Calculated properties

[PBE] 1H-CaAlSi (P-6m2, No. 187), tin substitutional on silicon, 1/8 substitution: electronic DOS in a window of about ±0.4 eV centered on the Fermi energy = 0.359 states/eV per atom
[PBEsol] CsB3H3 (Fm-3m, No. 225): low-frequency dielectric constant = 5.4
[PET-MAD-S 1.6+D3(BJ) (machine-learned potential)] AlIn3Se4 (P1), sheet, 1 layer: energy of cleavage = 0.35 J/m²
[PBE] Sn2GeSi (R3m) (remark: without LO-TO splitting): maximum zone-center phonon frequency (no LO-TO splitting) = 352 cm-1
[MACE-MPA-0+D3(BJ) (machine-learned potential)] Mg2Cd6Se4TeS3 (Cm, No. 8): G_Hill = 13.13 GPa, modulus of elasticity (Hill average) = 36.02 GPa, maximum zone-centre vibrational frequency of the computational cell = 316.0 cm-1, energy relative to the composition-weighted average of MgCd3Se2Te2 and MgCd3Se2S2 in their Pm forms = 0.691 meV per atom, polycrystalline Poisson's ratio ν (Hill average) = 0.371, longitudinal acoustic velocity (polycrystalline average) = 3.668 km/s
[PET-OMat-S+D3(BJ) (machine-learned potential)] BiSbSe2S (R3m, No. 160): formation energy = -0.34 eV/atom
[PBEsol] Hf2CN (P-3m1), (10-10) surface, 5.5 Å film: WF = 3.50 eV
[MACE-MPA-0 (machine-learned potential)] CdZnO2(11-20) (P3m1, No. 156), 5.1 Å thick film: surface energy γ = 0.68 J/m²